Task: estimate the PET-OMat-S (machine-learned potential) result for antiperovskite InLa3N [Pm-3m, cubic] (biaxially strained by +4.5% in the (001) plane, cell otherwise fixed).
Answer: E_strain 47.68 meV/atom and mean in-plane stress (negative in compression) 5.628 GPa

Task: estimate the PET-MAD-S 1.6 (machine-learned potential) result for trigonal AgLaSeSO8 [P3m1, trigonal] (+2.4% (0001) biaxial strain).
Answer: E_strain 5.224 meV/atom and mean in-plane stress (negative in compression) 2.121 GPa

Task: estimate the LDA+U result for UO3 [P212121] (+5.4% shear strain between [100] and [010]).
Answer: E_strain 11.68 meV/atom and τ 5.109 GPa

Q: What does Tersoff (force field) give for tetragonal ordered Ge0.875Si0.125 [P-4m2, tetragonal] (-1.6% (001) biaxial strain)?
A: The E_strain is 5.635 meV/atom and the mean in-plane stress (negative in compression) is -2.580 GPa.

Task: estimate the r²SCAN+D3(BJ) result for orthorhombic hafnium triselenide (HfSe3) [Cmcm, orthorhombic] (+1% (010) biaxial strain).
Answer: E_strain 1.957 meV/atom and mean in-plane stress (negative in compression) 1.330 GPa

Task: estimate the GGA-PBEsol result for rhombohedral AlLaS3 [R-3c, rhombohedral] (under uniaxial strain of -3% in the [1-100] direction).
Answer: E_strain 3.883 meV/atom and tension-positive uniaxial stress -2.218 GPa

Q: What does SevenNet-l3i5 (machine-learned potential) give for monoclinic GaIrCaSrO6 [Cm, monoclinic] (uniaxial ε_[001] = +2%, ε_⊥ = 0)?
A: The E_strain is 3.909 meV/atom and the tension-positive uniaxial stress is 5.117 GPa.

Task: estimate the rev-vdW-DF2 result for monoclinic InTlCl6 [C2, monoclinic] (-1.2% (001) biaxial strain).
Answer: E_strain 1.630 meV/atom and mean in-plane stress (negative in compression) -0.592 GPa

Task: estimate the rigid-ion Morse (force field) result for magnesium metasilicate post-perovskite (-2% (001) biaxial strain).
Answer: E_strain 9.163 meV/atom and mean in-plane stress (negative in compression) -8.830 GPa

Q: What does PET-OMat-S (machine-learned potential) give for ε-dititanium nitride [P42/mnm, tetragonal] (uniaxial ε_[001] = -4.5%, ε_⊥ = 0)?
A: The E_strain is 33.85 meV/atom and the tension-positive uniaxial stress is -20.56 GPa.

Q: What does r²SCAN give for Pb2CdSnS4 [P4mm] (+0.5% biaxial strain in the (001) plane)?
A: The E_strain is 0.425 meV/atom and the mean in-plane stress (negative in compression) is 0.654 GPa.

Task: estimate the r²SCAN result for alpha-bismuth (under uniaxial strain of +0.75% in the [11-20] direction).
Answer: E_strain 0.274 meV/atom and tension-positive uniaxial stress 0.334 GPa

Q: What does GGA-PBEsol give for In5GaAl2N2P6 [Cm] (+2% uniaxial strain along [001], other dimensions held)?
A: The E_strain is 3.446 meV/atom and the tension-positive uniaxial stress is 2.719 GPa.

Task: estimate the GGA-PBEsol result for B2 AlIr [Pm-3m, cubic] (+0.75% (111) biaxial strain).
Answer: E_strain 2.239 meV/atom and mean in-plane stress (negative in compression) 3.497 GPa

Task: estimate the GGA-PBEsol result for rhombohedral Al2Sc2YN5 [R3m, rhombohedral] (biaxially strained by -3% in the (0001) plane, cell otherwise fixed).
Answer: E_strain 34.40 meV/atom and mean in-plane stress (negative in compression) -18.08 GPa

Task: estimate the r²SCAN result for monoclinic silicon diselenide (SiSe2) [P21/c, monoclinic] (uniaxial ε_[010] = -3%, ε_⊥ = 0).
Answer: E_strain 2.878 meV/atom and tension-positive uniaxial stress -1.142 GPa

Q: What does GGA-PBEsol give for triclinic Al2Ga3InAs2Sb4 [P1, triclinic] (under uniaxial strain of +2% in the [010] direction)?
A: The E_strain is 2.725 meV/atom and the tension-positive uniaxial stress is 1.624 GPa.

Task: estimate the SevenNet-l3i5 (machine-learned potential) result for cubic AlCo7 [Fm-3m, cubic] (biaxially strained by +1.6% in the (001) plane, cell otherwise fixed).
Answer: E_strain 5.875 meV/atom and mean in-plane stress (negative in compression) 5.196 GPa

Task: estimate the PET-OMat-S (machine-learned potential) result for triclinic SnGe2C3Si2 [P1, triclinic] (-1.2% (001) biaxial strain).
Answer: E_strain 3.174 meV/atom and mean in-plane stress (negative in compression) -2.987 GPa

Task: estimate the r²SCAN result for orthorhombic Cd2PbSTe2 [Imm2, orthorhombic] (+1.5% (001) biaxial strain).
Answer: E_strain 1.233 meV/atom and mean in-plane stress (negative in compression) 0.391 GPa

Q: What does Stillinger-Weber (force field) give for monoclinic ordered Cd0.4Hg0.4Zn0.2Se0.6S0.4 [Cm, monoclinic] (+2% (100) biaxial strain)?
A: The E_strain is 6.738 meV/atom and the mean in-plane stress (negative in compression) is 2.079 GPa.

Q: What does r²SCAN give for rhombohedral Al4GaN2P3 [R3m, rhombohedral] (biaxially strained by +1.6% in the (10-10) plane, cell otherwise fixed)?
A: The E_strain is 6.812 meV/atom and the mean in-plane stress (negative in compression) is 4.119 GPa.

Task: estimate the GGA-PBEsol result for tetragonal Au4NbMg3 [P4/mmm, tetragonal] (+1% (001) biaxial strain).
Answer: E_strain 1.112 meV/atom and mean in-plane stress (negative in compression) 0.931 GPa

Task: estimate the r²SCAN+D3(BJ) result for monoclinic C6H2F4O2 [P21/c, monoclinic] (+2% (010) biaxial strain).
Answer: E_strain 0.852 meV/atom and mean in-plane stress (negative in compression) 0.634 GPa

Task: estimate the MACE-MPA-0 (machine-learned potential) result for 4H-silicon carbide (+2.4% [1-100]/[0001] shear strain).
Answer: E_strain 2.569 meV/atom and τ 3.244 GPa

Q: What does vdW-DF-C09 give for rhombohedral Bi2PbS4 [R-3m, rhombohedral] (-2% (0001) biaxial strain)?
A: The E_strain is 6.077 meV/atom and the mean in-plane stress (negative in compression) is -1.925 GPa.

Task: estimate the SevenNet-l3i5 (machine-learned potential) result for MnCoNi6 [Pmm2] (+1.5% uniaxial strain along [001]).
Answer: E_strain 1.751 meV/atom and tension-positive uniaxial stress 3.398 GPa

Q: What does r²SCAN give for trigonal WNbCr2N4 [P3m1, trigonal] (-0.8% (0001) biaxial strain) (remark: doubtful)?
A: The E_strain is 2.557 meV/atom.

Task: estimate the r²SCAN result for BaRh3Zn2 [P6/mmm] (-3.6% biaxial strain in the (0001) plane, other dimensions held).
Answer: E_strain 42.55 meV/atom and mean in-plane stress (negative in compression) -11.54 GPa

Task: estimate the EAM (force field) result for cubic AlCo2Ta [Fm-3m, cubic] (+2% (110) biaxial strain).
Answer: E_strain 5.470 meV/atom and mean in-plane stress (negative in compression) 2.962 GPa

Q: What does MACE-MPA-0+D3(BJ) (machine-learned potential) give for monoclinic Sc5RbTe8 [C2/m, monoclinic] (under uniaxial strain of +1% in the [100] direction)?
A: The E_strain is 0.439 meV/atom and the tension-positive uniaxial stress is 0.461 GPa.

Q: What does HSE06 give for monoclinic In5Cu2Ag [Cm, monoclinic] (biaxially strained by -2.4% in the (001) plane, cell otherwise fixed)?
A: The E_strain is 11.01 meV/atom and the mean in-plane stress (negative in compression) is -3.746 GPa.